Q: What does r2SCAN+rVV10 give for Cr on W's site in free-standing monolayer WSSe (Janus 2H) (remark: not checked against measurements)?
A: The E_form (neutral) relative to body-centered cubic Cr and W is 0.75 eV.

Q: What does r2SCAN+rVV10 give for layered hexagonal GaN alloyed with Li and Ti (12.5% and 25% of the cation sublattice, respectively), flat layers imposed (stress-free, one quasi-random Ga30Ti12Li6N48 cell)?
A: The cell volume divided by the number of cation sites is 22.00 Å^3 and the c/a is 1.331.

Q: What does r2SCAN ΔSCF on r2SCAN+rVV10 geometries give for an N atom (in N2, which has no bond to the surface; bonded to N; one of 2 alike) of reacted N2O (split into N2 (with no bond to the surface) and O (on Si)) on NH2/H-terminated Si(100)-(2×1) (one of each per dimer, all NH2 on the same side of the dimer row) (coverage 0.85 per nm²) (remark: not checked against measurements; other products may be lower; less sure, as electrons probably drifted into a level that the hole pulls down; a charge-transfer final state, so the main line may lie higher)?
A: The N 1s core-level shift (CLS) from N bonded to N in the free N2O molecule is -3.03 eV and the N 1s final-state shift with respect to N bound to N in gas-phase N2O is -3.20 eV.

Task: estimate the LAK on r2SCAN geometries result for an O atom (bonded to 1 In and 2 Ga; 3.52 Å from the defect) at an O vacancy with one H 2.3 Å away (charge -1; as H on metal; the missing O was bonded to 1 In and 3 Ga; the metals nearest to the vacant site are Ga at 1.6 Å, Ga at 1.7 Å, Ga at 2.3 Å, In at 2.7 Å and Ga at 3.3 Å) in amorphous In-Ga-O with In:Ga = 1:2 (remark: such values missed their lab check; a learned potential made the glass; metals trap two of the electrons, and in HSE06 such forms are almost never as stable as charge +1).
Answer: ¹⁷O quadrupolar coupling constant C_Q -4.24 MHz

Q: What does optB86b-vdW on r2SCAN geometries give for solute V atoms in orthorhombic RhSi in Pnma (rich limits set by the pure elements or spontaneous vacancies, ignoring other compounds) (remark: the same calculation in r2SCAN missed its lab check; this route is in doubt)?
A: The Q (V_Rh mechanism, equilibrium, Rh-rich, from the most stable site) is 6.29 eV and the activation energy for Rh-vacancy-mediated diffusion at equilibrium under Si-rich conditions, referenced to the most stable site is 3.75 eV.

Q: What does r2SCAN+rVV10 on r2SCAN geometries give for one impact of a neutral 35 eV Ar atom on reconstructed variant of F-bearing amorphous Al2O3 (incident along the normal, aimed at a point 0.1 Å from the middle of the widest gap between the top atoms, on a line that passes 0.39 Å from Al 1.4 Å below the top and 1.55 Å from O 0.9 Å below the top, slab at 0 K) (remark: not checked against measurements; one trajectory, not a mean; a learned potential made the glass)?
A: The total-energy difference, final state (relaxed slab, departed species at rest) minus initial state (undisturbed slab, free projectile) is 4.73 eV.

Q: What does r2SCAN+rVV10 give for the etch step (*Si)3CH + HF(g) → (*Si)3CF + H2(g) (HF replacing H) on (000-1)-oriented 4H-SiC in which every outermost carbon atom carries one hydrogen atom (0.98 nm² cell) (remark: on the hexagonally stacked one of this polytype's two terraces)?
A: The product C-F bond length (new bond) is 1.46 Å.

Q: What does binary-encounter-Bethe (BEB) theory on G0W0 levels//ωB97X-D3(BJ) give for gaseous GaH2(PH3) (name: dihydrido(phosphine)gallium) (remark: not checked against measurements)?
A: The Maxwell-averaged electron ionisation rate coefficient ⟨σv⟩ at Te = 2 eV is 9.7e-16 m³/s, the Maxwell-averaged electron ionisation rate coefficient ⟨σv⟩ at Te = 3 eV is 4.7e-15 m³/s, the Maxwell-averaged electron ionisation rate coefficient ⟨σv⟩ at Te = 5 eV is 2.1e-14 m³/s and the Maxwell-averaged electron ionisation rate coefficient ⟨σv⟩ at Te = 10 eV is 8.5e-14 m³/s.